Simulation summary

Q: What does r²SCAN give for an In atom (bonded to 5 O; to 6 O without the defect; 2.63 Å from the defect) at an O vacancy holding one H (charge +1; as H on metal; the missing O was bonded to 3 In; nearest metals In at 2.1 Å, In at 2.2 Å, In at 2.6 Å, Ga at 2.7 Å and Ga at 3.2 Å) in In-Ga-Zn oxide (amorphous, 2:1:3 metal atomic ratio) (remark: such values missed their lab check, which had only other elements; a learned potential made the glass)?
A: The quadrupole coupling C_Q of ¹¹⁵In is 267 MHz and the field-gradient asymmetry η is 0.45.

Task: estimate the r²SCAN result for an In atom (bonded to 5 O; 3.03 Å from the defect) at interstitial H (charge -1; as a hydroxyl; nearest metals In at 2.5 Å, In at 2.6 Å, Ga at 2.6 Å, In at 2.6 Å and In at 2.8 Å) in In-Ga-Zn oxide (amorphous, 3:2:1 metal atomic ratio) (remark: such values missed their lab check, which had only other elements; a learned potential made the glass; it may ionize in a larger cell; metals trap two of the electrons, and in HSE06 such forms are almost never as stable as charge +1).
Answer: quadrupole coupling C_Q of ¹¹⁵In -96 MHz and field-gradient asymmetry η 0.56

Task: estimate the HSE06 on r2SCAN geometries result for an In atom (with a share of the trapped electrons; neighbours O at 2.12, 2.18, 2.19, 2.22 and 2.29 Å; nearest metal In at 3.07 Å; 2.4 Å from the defect) at an O vacancy (charge 0; the missing O was bonded to 4 In; nearest metals In at 1.7 Å, In at 2.2 Å, In at 2.4 Å, In at 2.8 Å and In at 3.3 Å) in amorphous In-Ga oxide (In:Ga = 3:1) (remark: such values missed their lab check, which had only other elements; a learned potential made the glass; it may ionize in a larger cell).
Answer: quadrupole coupling C_Q of ¹¹⁵In 102 MHz and field-gradient asymmetry η 0.43

Task: estimate the LAK on r2SCAN geometries result for an In atom (bonded to 6 O; 3.77 Å from the defect) at an O vacancy with one H 2.1 Å away (charge -1; as H on metal; the missing O was bonded to 3 In; the metals nearest to the vacant site are In at 1.6 Å, In at 1.8 Å, In at 2.1 Å, In at 3.6 Å and In at 3.8 Å) in amorphous In2O3 (remark: such values missed their lab check, which had only other elements; a learned potential made the glass; it may ionize in a larger cell; metals trap two of the electrons, and in HSE06 such forms are almost never as stable as charge +1).
Answer: quadrupole coupling C_Q of ¹¹⁵In 149 MHz

Task: estimate the LAK on r2SCAN geometries result for an In atom (bonded to 6 O; 3.63 Å from the defect) at interstitial H (charge -1; as H on metal; nearest metals In at 1.9 Å, In at 1.9 Å, Ga at 2.6 Å, In at 3.2 Å and Ga at 3.3 Å) in amorphous InGaO_x (In/Ga = 2/1) (remark: such values missed their lab check, which had only other elements; a learned potential made the glass; usually not the lowest form at this charge; includes a lasting rearrangement of the glass).
Answer: quadrupole coupling C_Q of ¹¹⁵In 90 MHz

Q: What does HSE06 on r2SCAN geometries give for an In atom (bonded to 6 O at 2.09 to 2.40 Å) in amorphous In-Zn oxide (In:Zn = 2:1) (defect-free, quenched sample 6) (remark: such values missed their lab check, which had only other elements; a learned potential made the glass)?
A: The quadrupole coupling C_Q of ¹¹⁵In is -286 MHz.

Task: estimate the HSE06 on r2SCAN geometries result for an In atom (bonded to 6 O; 3.82 Å from the defect) at an O vacancy holding two H (charge 0; as two H on metals; the missing O was bonded to 2 In and 1 Ga; nearest metals Ga at 1.9 Å, Ga at 2.7 Å, In at 2.9 Å, Ga at 3.2 Å and In at 3.3 Å) in amorphous InGaO_x (In/Ga = 1/2) (remark: such values missed their lab check, which had only other elements; a learned potential made the glass).
Answer: quadrupole coupling C_Q of ¹¹⁵In -194 MHz

Task: estimate the LAK on r2SCAN geometries result for an In atom (neighbours O at 2.05, 2.08, 2.16, 2.26 and 2.35 Å; nearest metal In at 3.18 Å; 2.38 Å from the defect) at an O vacancy (charge +2; the missing O was bonded to 2 In and 1 Ga; nearest metals In at 2.3 Å, In at 2.4 Å, Ga at 3.3 Å, In at 3.4 Å and In at 3.6 Å) in amorphous InGaO_x (In/Ga = 1/1) (remark: such values missed their lab check, which had only other elements; a learned potential made the glass; the sign means little, as η is near 1).
Answer: quadrupole coupling C_Q of ¹¹⁵In -245 MHz and field-gradient asymmetry η 0.90

Task: estimate the r²SCAN result for an In atom (bonded to 5 O; to 6 O without the defect; 2.02 Å from the defect) at an O vacancy (charge +2; the missing O was bonded to 1 In, 2 Ga and 1 Zn; nearest metals In at 2.0 Å, Ga at 2.0 Å, Zn at 2.2 Å, Ga at 2.4 Å and Ga at 3.4 Å) in In-Ga-Zn oxide (amorphous, 2:3:1 metal atomic ratio) (remark: such values missed their lab check, which had only other elements; a learned potential made the glass; includes a lasting rearrangement of the glass; the sign means little, as η is near 1).
Answer: quadrupole coupling C_Q of ¹¹⁵In 116 MHz and field-gradient asymmetry η 0.94

Q: What does r²SCAN give for an In atom (bonded to 6 O at 2.06 to 2.50 Å) in amorphous InZnO_x (In/Zn = 5/1) (undefected host, quenched structure no. 7) (remark: such values missed their lab check, which had only other elements; a learned potential made the glass)?
A: The quadrupole coupling C_Q of ¹¹⁵In is 283 MHz and the field-gradient asymmetry η is 0.68.

Q: What does LAK on r2SCAN geometries give for an In atom (bonded to 6 O; 3.44 Å from the defect) at an O vacancy holding one H (charge -1; as H on metal; the missing O was bonded to 2 In and 2 Zn; nearest metals Zn at 1.9 Å, In at 2.2 Å, In at 2.3 Å, Zn at 2.3 Å and Zn at 3.0 Å) in amorphous In-Ga-Zn oxide (In:Ga:Zn = 3:1:1) (remark: such values missed their lab check, which had only other elements; a learned potential made the glass; it may ionize in a larger cell; metals trap two of the electrons, and in HSE06 such forms are almost never as stable as charge +1)?
A: The quadrupole coupling C_Q of ¹¹⁵In is -252 MHz.

Task: estimate the r²SCAN result for an In atom (bonded to 4 O; to 5 O without the defect; 2.32 Å from the defect) at an O vacancy with one H 2.7 Å away (charge -1; as H on metal; the missing O was bonded to 1 In, 1 Ga and 1 Zn; the metals nearest to the vacant site are Ga at 1.6 Å, Zn at 1.7 Å, In at 2.3 Å, Zn at 3.2 Å and Zn at 3.7 Å) in In-Ga-Zn oxide (amorphous, 5:1:6 metal atomic ratio) (remark: such values missed their lab check, which had only other elements; a learned potential made the glass; it may ionize in a larger cell; metals trap two of the electrons, and in HSE06 such forms are almost never as stable as charge +1).
Answer: quadrupole coupling C_Q of ¹¹⁵In -301 MHz and field-gradient asymmetry η 0.20

Task: estimate the LAK on r2SCAN geometries result for an In atom (bonded to 5 O; 2.81 Å from the defect) at an O vacancy holding two H (charge 0; as two H on metals; the missing O was bonded to 3 In and 1 Zn; nearest metals Zn at 2.3 Å, In at 2.3 Å, In at 2.4 Å, In at 2.5 Å and In at 3.0 Å) in In-Ga-Zn oxide (amorphous, 1:3:6 metal atomic ratio) (remark: such values missed their lab check, which had only other elements; a learned potential made the glass).
Answer: quadrupole coupling C_Q of ¹¹⁵In -158 MHz

Q: What does LAK on r2SCAN geometries give for an In atom (bonded to 5 O; to 6 O without the defect; 3.56 Å from the defect) at an O vacancy (charge +2; the missing O was bonded to 2 In and 2 Zn; nearest metals Zn at 1.7 Å, In at 2.2 Å, In at 2.3 Å, Zn at 2.9 Å and Zn at 3.2 Å) in amorphous In-Zn oxide (In:Zn = 1:2) (remark: such values missed their lab check, which had only other elements; a learned potential made the glass)?
A: The quadrupole coupling C_Q of ¹¹⁵In is 231 MHz.

Task: estimate the HSE06 on r2SCAN geometries result for an In atom (bonded to 5 O; 3.77 Å from the defect) at an O vacancy with one H 3.9 Å away (charge -1; as H on metal; the missing O was bonded to 1 In, 2 Ga and 1 Zn; the metals nearest to the vacant site are Ga at 1.8 Å, In at 2.0 Å, In at 2.2 Å, Zn at 2.5 Å and In at 3.2 Å) in In-Ga-Zn oxide (amorphous, 1:2:1 metal atomic ratio) (remark: such values missed their lab check, which had only other elements; a learned potential made the glass; the structure isn't a minimum in HSE06; metals trap two of the electrons, and in HSE06 such forms are almost never as stable as charge +1).
Answer: quadrupole coupling C_Q of ¹¹⁵In -268 MHz

Q: What does r²SCAN give for an In atom (neighbours O at 2.06, 2.08, 2.12, 2.15 and 2.49 Å; nearest metal In at 3.17 Å; 3.2 Å from the defect) at interstitial H (charge +1; as a hydroxyl; nearest metals In at 2.5 Å, In at 2.6 Å, In at 2.6 Å, In at 2.7 Å and In at 3.2 Å) in In-Ga-Zn oxide (amorphous, 10:1:1 metal atomic ratio) (remark: such values missed their lab check, which had only other elements; a learned potential made the glass)?
A: The quadrupole coupling C_Q of ¹¹⁵In is -243 MHz and the field-gradient asymmetry η is 0.84.